Calculated properties

hybrid DFT (HSE06) run on monoclinic hafnium(IV) oxide (space group P21/c), In-Zr pair (In_Hf–Zr_Hf), charge 0, spin 1/2, about C1 symmetry, nucleus: O with 2 Hf at 2.07 to 2.11 Å, 1 O at 2.33 Å and 1 In at 2.49 Å, with the most spin finished: net p spin on the atom (in its PAW sphere) = 0.530 electrons